DFT results

crystal; symmetry; case; method; remark; result
atomic F adsorbed on Si-terminated Mo3Si(110) precovered with 8.9 F per nm²; -; 1.35 nm² cell; rev-vdW-DF2; the surface itself rearranges; shortest bond from adsorbate F to surface Mo 1.89 Å
amorphous gallium zinc oxide with an atomic Ga:Zn ratio of 1:1; -; "O atom (bonded to 2 Ga and 2 Zn; 2.65 Å from the defect) at interstitial H (charge +1; as a hydroxyl; nearest metals Ga at 2.4 Å, Zn at 2.6 Å, Zn at 2.6 Å, Ga at 2.6 Å and Zn at 2.7 Å)"; r2SCAN; "such values missed their lab check; a learned potential made the glass; the sign means little, as η is near 1"; "quadrupole coupling C_Q of ¹⁷O 3.19 MHz; field-gradient asymmetry η 1"
alpha-quartz SiO2; P3221; Mg on Si's site next to interstitial Na, charge 0, spin 1/2, about C1 symmetry, nucleus: Mg with 4 O at 1.82 to 1.97 Å, part of the defect, 1.97 Å from the atom with the most spin; DD-PBE0 on HSE06 geometries; the sign means little, as η is near 1; quadrupole coupling eQVzz/h of ²⁵Mg -19.7 MHz
OH-terminated amorphous InGaZnO4 (6.9 OH nm⁻²); -; band of the antisymmetric C-H stretch of CH3 bonded to C (6 modes per cell) at the reacting site before the step O-SiH2(NHtBu)* + H2O → O-SiH2(OH)* + tBuNH2 (earlier: SiH2(NHtBu)2 binds at O-H and loses NHtBu as tBuNH2), 1.2 nm² cell; PBEsol; "such values missed their lab check in r2SCAN+rVV10; one small patch, and a learned potential made the glass"; harmonic wavenumber (intensity-weighted mean) 3023 cm-1
a single In adatom on Mg(0001); -; -; r2SCAN+rVV10; -; "distance to the nearest Mg atom (at its lowest site) 3.09 Å; height above the clean surface's outermost atom (at its lowest site) 2.38 Å; magnitude of its Hirshfeld spin moment (at its lowest site) 0.00 μB"
Si(100)-(2×1), with one Cl on each dimer atom; -; "P atom (in C4H11O3P; bonded to 3 O and C) of reacted BuPO3H2 (bonded to the surface, from which Cl came loose), coverage 0.42 per nm²"; HSE06 ΔSCF on r2SCAN+rVV10 geometries; "its lab check passed, but had no case like this; other products may be lower"; core-level P 2p3/2 binding energy (from the vacuum level of the adsorbate-free surface, calibrated to one measured line) 140.30 eV
the third transition state in the aqueous cleavage of the Ge-O bond of Ge(OH)3-OGe(OH)3 (a cluster model of GeO2) by water; -; "6 further explicit waters, in pure water, associative path; at this point: H transfer"; B3LYP-D4/C-PCM; -; "Ge-O distance (bond to the leaving group) 1.998 Å; magnitude of the imaginary frequency 632 cm-1"
bare Ir(111) surface; -; "C atom (in C7H9; bonded to 3 H and C) of the adsorbed product of the step Ru(EtCp)2 → Ru(EtCp)* + EtCp*, coverage 0.98 per nm²"; r2SCAN ΔSCF on r2SCAN+rVV10 geometries; "not checked against measurements; the product may have lower forms"; "core-level C 1s binding-energy shift (relative to C bonded to 3 H and C in gaseous Ru(EtCp)2, after adding the adsorbate-free surface's work function) -0.29 eV; initial-state part of the C 1s shift (relative to C bonded to 3 H and C in gaseous Ru(EtCp)2, after adding the adsorbate-free surface's work function) 1.70 eV; final-state (screening) part of the C 1s shift (relative to C bonded to 3 H and C in gaseous Ru(EtCp)2, after adding the adsorbate-free surface's work function) -1.99 eV"
reaction HCOOH* → COOH* + H* on Rh(211) precovered with 1.7 hfac per nm²; -; 1.78 nm² cell, hfac: hexafluoroacetylacetonate; rev-vdW-DF2; "this method missed its lab check on clean surfaces' barriers; the layer has a lower arrangement that the search missed; the search may have missed a lower arrangement of the layer; the saddle is mainly another motion than the bond's breaking; the clean surface's cell may differ in width"; energy of the transition state less that on the clean surface, both relative to the gas 0.19 eV
bixbyite In2O3; Ia-3; Ir on In's site, charge +1, spin 1/2, on the In site with 6 O at a mean 2.18 Å, about Ci symmetry, nucleus: Ir with 6 O at 2.00 to 2.06 Å, part of the defect and with the most spin; r2SCAN on HSE06 geometries; -; net spin on the atom (in its Voronoi cell) 0.685 electrons
H–Ge(111) (one Ge–H bond per top-layer atom); -; "Cl atom (in ClMoO2; bonded to Mo) of the adsorbed product of the step Ge-H* + MoO2Cl2 → Ge-MoO2Cl* + HCl, coverage 0.80 per nm²"; r2SCAN ΔSCF on r2SCAN+rVV10 geometries; "not checked against measurements; the product may have lower forms; less sure, as electrons probably drifted into a level that the hole pulls down"; "core-level Cl 2p3/2 binding-energy shift (relative to Cl bonded to Mo in gaseous MoO2Cl2) -2.54 eV; final-state (screening) part of the Cl 2p3/2 shift (relative to Cl bonded to Mo in gaseous MoO2Cl2) -1.88 eV"
rhombohedral LaAlO3; -; Ti_{Al}, charge +1; r2SCAN; such values missed their lab check; initial-state O 1s binding-energy shift from the perfect crystal (mean over 6 atoms 1.9 Å from the defect's centre) 0.63 eV
polar orthorhombic (Pca21) HfO2 with N on 3.12% of the anion sites and compensating vacancies on 1.56% of the O sites; -; (111) film at -2% biaxial strain, Hf32O61N2 cell, uniform polarization reversal with oxygen crossing the cation planes, through Pbcm; PBEsol; "the same calculation in r2SCAN+rVV10 missed its lab check; real films switch at far lower fields"; "intrinsic coercive field from the path's steepest slope (forward) 20.1 MV/cm; intrinsic coercive field from the path's steepest slope (backward) 20.3 MV/cm"
β-Si3N4(0001) with 6.0 NH2 and 6.0 NH per nm²; -; "band of the bend of CH bonded to two C (the 9th highest in wavenumber of 9 such; one mode per cell) at the reacting site after the step N-H* + SiPh(OMe)3 → N-SiPh(OMe)2* + MeOH, 1.5 nm² cell"; PBEsol; "not checked against measurements; the product may have lower forms"; infrared intensity (per cell, field normal to the surface) 25 km/mol
Ru(PhEt)(chd) adsorbed on Ru(10-15) precovered with 5.9 O per nm²; -; 1.69 nm² cell, PhEt: ethylbenzene, chd: 1,3-cyclohexadiene; optB88-vdW//rev-vdW-DF2; "the same calculation in rev-vdW-DF2 missed its lab check on clean surfaces; a bond is so stretched that an adsorbate may be little more than its pieces; the layer rearranges into a higher form than its reference, and a lower one may exist; an adsorbate's ring lies on the surface, and has nearly left its metal; an adsorbed state may be short-lived; the search may have missed a lower arrangement of the layer"; change in adsorption energy from the clean surface (positive if weaker) 2.04 eV
CH3CH(CH2)CH3 adsorbed on the ZrAl3(110) surface, D0₂₃ structure, Al-terminated; -; -; RPBE//rev-vdW-DF2; the same calculation in rev-vdW-DF2 missed its lab check; formation energy (against CH4(g) and H2(g)) 3.08 eV